DFT results

Compound  Symmetry  System  Method  Remark  Incompressibility [GPa]
monoclinic CdMg2Te4Zn  No. 6  -  MACE-MPA-0 (machine-learned potential)  -  36
Cu2S  Cmcm  -  WC  doubtful: it relaxed to a cell whose proportions differ from the given one's by over 8%  61
tetragonal ordered Ge0.2Si0.8C  No. 82  -  PBEsol  -  214
Sn3S2Se  P-3m1  on the lattice of Pb3S2Se  LDA  -  46
trigonal K3NaO8Te2  No. 164  -  SevenNet-0+D3(BJ) (machine-learned potential)  -  31
tetragonal Ru2Si2Th  No. 139  -  PET-OMat-S (machine-learned potential)  -  162
orthorhombic CrN2Nb  No. 74  -  PBEsol  -  298
trigonal CdHgTe4Zn2  No. 156  -  PET-OMAD-S (machine-learned potential)  -  44